Calculated properties

Within LAK on r2SCAN geometries, a Ga atom (bonded to 4 O; 2.75 Å from the defect) (the higher in coupling of 2 such) at interstitial H (charge -1; as a hydroxyl; nearest metals Zn at 2.2 Å, Ga at 2.6 Å, Ga at 2.7 Å, Ga at 2.8 Å and Ga at 2.9 Å) in amorphous GaZnO_x (Ga/Zn = 5/1) (remark: such values missed their lab check; a learned potential made the glass; metals trap two of the electrons; includes a lasting rearrangement of the glass) is found to have a quadrupole coupling C_Q of ⁷¹Ga of 18.4 MHz.

Within DFT-r2SCAN, a Ga atom (bonded to 4 O; 3.26 Å from the defect) at an O vacancy holding two H (charge 0; as two H on metals; the missing O was bonded to 3 Ga; nearest metals Ga at 1.9 Å, Ga at 2.3 Å, Ga at 2.4 Å, Ga at 2.9 Å and Ga at 3.0 Å) in amorphous In-Ga oxide (In:Ga = 1:2) (remark: such values missed their lab check; a learned potential made the glass; the sign means little, as η is near 1) is found to have a quadrupole coupling C_Q of ⁷¹Ga of 22.1 MHz and a field-gradient asymmetry η of 0.92.

A Ga atom (bonded to 4 O; 3.73 Å from the defect) at an O vacancy (charge 0; the missing O was bonded to 3 Ga; nearest metals Ga at 1.5 Å, Ga at 1.6 Å, Ga at 2.3 Å, In at 3.5 Å and Ga at 3.7 Å) in amorphous InGaO_x (In/Ga = 1/5) was studied in HSE06 on r2SCAN geometries (remark: such values missed their lab check; a learned potential made the glass), where its quadrupole coupling C_Q of ⁷¹Ga equals -19.0 MHz.

A Ga atom (bonded to 4 O; 3.24 Å from the defect) at interstitial H (charge -1; as a hydroxyl; nearest metals Ga at 2.5 Å, In at 2.7 Å, In at 2.8 Å, In at 3.2 Å and Ga at 3.2 Å) in amorphous In-Ga-Zn oxide (In:Ga:Zn = 1:4:1) was studied in HSE06 on r2SCAN geometries (remark: such values missed their lab check; a learned potential made the glass; metals trap two of the electrons, and in HSE06 such forms are almost never as stable as charge +1), where its quadrupole coupling C_Q of ⁷¹Ga equals 23.2 MHz.

Within HSE06 on r2SCAN geometries, a Ga atom (bonded to 4 O; 3.74 Å from the defect) at an O vacancy (charge 0; the missing O was bonded to 2 Ga and 1 Zn; nearest metals Ga at 1.5 Å, Ga at 1.6 Å, Zn at 3.3 Å, Ga at 3.3 Å and Ga at 3.5 Å) in amorphous Ga-Zn oxide (Ga:Zn = 2:1) (remark: such values missed their lab check; a learned potential made the glass) is found to have a quadrupole coupling C_Q of ⁷¹Ga of -13.0 MHz.

Within LAK on r2SCAN geometries, a Ga atom (bonded to 4 O; 3.67 Å from the defect) at interstitial H (charge +1; as a hydroxyl; nearest metals In at 2.5 Å, Zn at 2.5 Å, Zn at 2.5 Å, Ga at 2.8 Å and Zn at 3.1 Å) in amorphous InGaZnO4 (a-InGaZnO4) (remark: such values missed their lab check; a learned potential made the glass) is found to have a quadrupole coupling C_Q of ⁷¹Ga of 26.4 MHz.

A Ga atom (bonded to 4 O at 1.77 to 1.92 Å) in amorphous In-Ga-Zn oxide (In:Ga:Zn = 2:3:1) (defect-free, quenched sample 7) was studied in HSE06 on r2SCAN geometries (remark: such values missed their lab check; a learned potential made the glass), where its quadrupole coupling C_Q of ⁷¹Ga equals -27.4 MHz.

A Ga atom (neighbours O at 1.79, 1.83, 1.86 and 1.94 Å; nearest metal Ga at 2.89 Å; 1.94 Å from the defect) at an O vacancy (charge +2; the missing O was bonded to 3 Ga; nearest metals Ga at 1.9 Å, Ga at 2.1 Å, Ga at 2.4 Å, Ga at 3.5 Å and Ga at 3.5 Å) in amorphous Ga2O3 (a-Ga2O3) was studied in HSE06 on r2SCAN geometries (remark: such values missed their lab check; a learned potential made the glass), where its quadrupole coupling C_Q of ⁷¹Ga equals 25.5 MHz and its field-gradient asymmetry η equals 0.54.